{"compound": "α-quartz SiO2", "space_group": "P3221", "system": "C on Si's site next to interstitial Cu, charge 0, spin 1/2, about C2 symmetry, nucleus: O with 2 Si at 1.62 to 1.63 Å, 4.26 Å from the atom with the most spin, mean of 2 alike", "method": "r2SCAN on HSE06 geometries", "remark": "in a test radical the isotropic part was over 25% off the all-electron value", "isotropic ¹⁷O hyperfine coupling a [MHz]": -1.79, "axial ¹⁷O hyperfine coupling b (A∥ = a + 2b) [MHz]": -1.27}
{"compound": "substrate-free Hf0.5Zr0.5O2 film 6 cation layers thick, cut parallel to the (010) plane of the antipolar Pbca crystal", "system": "+3% equibiaxial strain, adsorbate-free, plane-by-plane Hf/Zr alternation, hkl relative to a 10.0 × 5.2 × 5.1 Å cell", "method": "r2SCAN+rVV10", "remark": "not checked against measurements; it may have no barrier to the lower form; only metastable", "spacing between cation layers 1 and 2 (counted from the face with the higher vacuum level) [Å]": 2.477, "spacing between cation layers 2 and 3 (counted from the face with the higher vacuum level) [Å]": 2.582, "spacing between cation layers 3 and 4 (counted from the face with the higher vacuum level) [Å]": 2.565, "spacing between cation layers 4 and 5 (counted from the face with the higher vacuum level) [Å]": 2.648, "spacing between cation layers 5 and 6 (counted from the face with the higher vacuum level) [Å]": 2.530}
{"compound": "4H-SiC", "space_group": "P6_3mc, No. 186", "system": "bismuth on the carbon site, 4H structure, h site of the C sublattice, defect charge +1, 1 × 10^20 defects per cm³, scattering by free carriers omitted", "method": "PBEsol (partly with r2SCAN force constants) + T-matrix and Boltzmann transport", "remark": "the same calculation in r2SCAN missed its lab check on dopants that give free carriers; the defect's scattering is probably a little low; from a small supercell, whose images affect the defect strongly", "mean phonon-defect scattering rate from the force-constant change alone (2 THz) [ns⁻¹]": 0.14, "mean phonon-defect scattering rate from the force-constant change alone (3 THz) [ns⁻¹]": 0.73, "mean phonon-defect scattering rate from the force-constant change alone (4 THz) [ns⁻¹]": 2.7, "mean phonon-defect scattering rate from the force-constant change alone (6 THz) [ns⁻¹]": 40, "mean phonon-defect scattering rate from the force-constant change alone (8 THz) [ns⁻¹]": 170, "mean phonon-defect scattering rate from the force-constant change alone (12 THz) [ns⁻¹]": 92}
{"compound": "H2O* → OH* + H* on Al/Ni-terminated NiAl(110)", "method": "RPBE//rev-vdW-DF2", "activation barrier from the adsorbed reactant [eV]": 0.68, "energy of the transition state relative to the gas-phase reactant [eV]": 0.48}